Calculated properties

cubic CoMnSr$_2$O$_6$ in Fm$\bar{3}$m by optB88-vdW -> volume 11.1 Å³ per atom